When the Be–Be complex (Be_Si–Be_Si) in 4H-carborundum (4H polytype, charge -1, spin 1/2, on the hexagonal site of Si and the hexagonal site of Si, about C1 symmetry, nucleus: C with 4 Si at 1.88 to 1.93 Å, 2.96 Å from the atom with the most spin) is calculated with HSE06, the smallest-magnitude principal value of the ¹³C hyperfine tensor is 5.53 MHz, the ¹³C hyperfine tensor eigenvalue with the second-largest absolute value is 5.85 MHz, the ¹³C hyperfine principal value Azz (largest in magnitude) is 27.0 MHz and the core polarisation term of the ¹³C isotropic HFCC is -7.89 MHz.

When Zr on C's site in C (Fd-3m) (charge -1, spin 1/2, about D2d symmetry, nucleus: C with 4 C at 1.48 to 1.57 Å, 2.61 Å from the atom with the most spin, mean of 8 alike) is calculated with HSE06, the smallest-magnitude principal value of the ¹³C hyperfine tensor is 51.2 MHz, the ¹³C hyperfine tensor eigenvalue with the second-largest absolute value is 51.3 MHz, the ¹³C hyperfine principal value Azz (largest in magnitude) is 54.3 MHz and the core polarisation term of the ¹³C isotropic HFCC is 0.48 MHz.